## Mg$_{3}$SeTe$_{2}$(010) slab in #9, 13.3 Å film
PET-MAD-S 1.6 (machine-learned potential) results
specific surface energy: 0.45 J/m2

## As$_{3}$GaIn$_{4}$P$_{2}$(100) slab in #5, 14.0 Å film
r2SCAN results
E$_{vac}$ − E$_{VBM}$: 4.67 eV

## t-zirconium(IV) oxide, Ca substitutional on Zr ($\mathrm{Ca_{Zr}}$), 1 in 16
PBEsol results
substitutional energy: 6.47 eV

## SnSiGe2 in Imm2, (110) surface, 11.8 Å film, hydrogen-capped
HSE12 results
computed smallest valence-to-conduction band gap at the same k-point: 1.992 eV

## pyrochlore-type lanthanum zirconium oxide, Lu substitutional on Zr ($\mathrm{Lu_{Zr}}$), 1 in 8
r2SCAN results
lattice parameter a: 10.83 Å
average distance from the dopant site to its 6 nearest neighbors: 2.181 Å
relative variation of the volume per atom: 0.518 %

## MgZn2N2 in P-3m1, (11-20) surface, 5.0 Å film
WC results
electron work function: 4.51 eV

## double perovskite AlCa$_{2}$O$_{6}$Ta, S substitutional on O ($\mathrm{S_{O}}$) (site 1 of 3), 1 in 24
HSE06 results
lattice parameter a: 5.451 Å
b-axis length: 5.527 Å
length of lattice vector c: 9.357 Å
average distance from the dopant site to its 2 nearest neighbors: 2.260 Å
relative variation of the volume per atom: 3.508 %

## BaAu5 in P6/mmm, (10-10) surface, 16.0 Å film
rev-vdW-DF2 results
D(E) averaged from about 0.2 eV below to about 0.2 eV above E$_{F}$: 0.381 states/eV per atom

## Mn$_{2}$Se$_{4}$Ti(010) slab in #8, 7.0 Å film
HSE06 results
E$_{vac}$ − E$_{VBM}$: 5.75 eV

## ordered W$_{0.5}$Mo$_{0.5}$S$_{2}$ in #7, isolated sheet, 2 layers
rev-vdW-DF2 results
remark: doubtful
E$_{vac}$ − E$_{VBM}$: 5.58 eV

## FeLiO$_{6}$Ti$_{2}$ in #146, neutral vacant O site ($\mathrm{Va_{O}}$) (site 1 of 2), 40-atom cell
DD-r2SCANH results
remark: not the ground state; doubtful
computed largest eigenvalue gap in the neighborhood of the Fermi level: 1.320 eV

## Pt$_{5}$Rh$_{4}$ in #139
mBEEF results
D(E) averaged from about 0.4 eV below to about 0.4 eV above E$_{F}$: 1.460 states/eV per atom

## Au$_{4}$Cu$_{5}$Pt(110) slab in #123, 7.9 Å film
r2SCAN results
specific surface energy: 1.47 J/m2

## RuZn$_{2}$Zr$_{3}$(10-10) slab in #164, 4.0 Å film
HSE06 results
computed band-gap energy: 0.00 eV

## Au$_{2}$Mg$_{4}$Zn in #166, neutral vacant Au site ($\mathrm{Va_{Au}}$), 28-atom cell, from the pure elements
r2SCAN results
defect formation enthalpy ΔH$_{f}$: 2.14 eV

## Al$_{10}$Cu$_{2}$MoW$_{3}$ in #123, neutral interstitial C ($\mathrm{C_{i}}$), 32-atom cell
PBEsol results
D(E) averaged from about 0.4 eV below to about 0.4 eV above E$_{F}$: 0.252 states/eV per atom

## CuRu$_{4}$Ta$_{3}$ in #47, neutral vacant Cu site ($\mathrm{Va_{Cu}}$), 32-atom cell
PBEsol+DMFT results
largest paramagnetic-state d-shell local moment at long times: 0.079 Bohr magnetons
largest instantaneous d-electron local moment: 1.492 Bohr magnetons

## Mo$_{8}$NbSi$_{6}$V in #5, neutral vacant Si site ($\mathrm{Va_{Si}}$) (next to 8 Mo, 1 Nb and 1 V), 32-atom cell, from the pure elements
r2SCAN results
defect formation enthalpy ΔH$_{f}$: 3.32 eV

## Al$_{2}$GaP$_{3}$ in #186, neutral vacant P site ($\mathrm{Va_{P}}$) (next to 3 Al and 1 Ga), 36-atom cell, from the pure elements
WC results
remark: doubtful: it includes the strain energy of another functional's geometry
defect formation enthalpy ΔH$_{f}$: 3.95 eV

## PuRu$_{2}$Si$_{2}$ in #139
PBEsol results
lattice parameter a: 4.098 Å
length of lattice vector c: 9.691 Å
ρ: 10.25 g/cm3
average nearest-neighbor distance: 2.521 Å
minimum interatomic distance: 2.362 Å

## Rh$_{2}$Zr(100) slab in #62, 11.1 Å film
vdW-DF-cx results
D(E) averaged from about 0.2 eV below to about 0.2 eV above E$_{F}$: 0.847 states/eV per atom

## Fe$_{4}$NbTi in #216, neutral antisite Nb on the Ti sublattice ($\mathrm{Nb_{Ti}}$), 24-atom cell
r2SCAN results
remark: doubtful
average nearest-neighbor outward relaxation at the defect site: 0.005 Å
greatest distance moved by any host atom: 0.033 Å

## Au$_{4}$CuGa(010) slab in #65, 10.9 Å film
AM05 results
electron work function: 4.54 eV

## IrNi$_{3}$Sc$_{2}$ in #166, La substitutional on Sc ($\mathrm{La_{Sc}}$), 1 in 8
PBEsol results
D(E) averaged from about 0.4 eV below to about 0.4 eV above E$_{F}$: 0.854 states/eV per atom

## Ca$_{3}$In$_{4}$Mg(110) slab in #123, 7.9 Å film
r2SCAN results
remark: doubtful: the cell's symmetry or starting geometry may have kept it from a lower structure
specific surface energy: 0.63 J/m2

## CrHf$_{4}$N$_{4}$ in #87
SevenNet-l3i5 (machine-learned potential) results
C44: 79.29 GPa
largest normal-mode wavenumber at the simulation cell's Brillouin-zone center: 451.2 cm-1
ν$_{VRH}$: 0.332
longitudinal wave velocity of the polycrystalline aggregate: 4.787 km s⁻¹
polycrystalline transverse sound velocity: 2.398 km s⁻¹
θ$_{D}$ from the mean sound velocity: 347.2 K

## Ni$_{3}$Sr$_{2}$(110) slab in #64, 6.7 Å film
PBEsol results
electron work function: 2.88 eV

## Co$_{4}$P$_{2}$Zr(001) slab in #136, 5.2 Å film
r2SCAN results
D(E) averaged from about 0.2 eV below to about 0.2 eV above E$_{F}$: 0.623 states/eV per atom
spin polarization near the Fermi level: -12.78 %
largest single-site spin moment (m$_{max}$): 1.638 Bohr magnetons

## ScNi4Pt in Cmmm
vdW-DF-cx results
remark: doubtful: it includes the strain energy of another functional's geometry
formation enthalpy: -0.35 eV/atom

## MoPd$_{4}$ in #87, neutral antisite Pd on the Mo sublattice ($\mathrm{Pd_{Mo}}$), 30-atom cell, Pd-rich
r2SCAN results
defect formation enthalpy ΔH$_{f}$: -0.28 eV

## ordered LiCl$_{0.5}$Br$_{0.5}$ in #115, neutral vacant Br site ($\mathrm{Va_{Br}}$), 32-atom cell
revTPSS results
total spin magnetic moment of the cell: 1 Bohr magnetons
largest single-site spin moment (m$_{max}$): 0.013 Bohr magnetons

## NaLaC2O6 in Pmc21, Lu substituting for La, 1 in 4
TASK results
computed largest eigenvalue gap in the neighborhood of the Fermi level: 5.417 eV
computed HOMO-LUMO gap: 5.417 eV